Sc<sub>8</sub>SnSb<sub>5</sub> (I-4) was studied in r2SCAN, where its lattice constant a equals 8.702 Å and its lattice constant c equals 8.681 Å.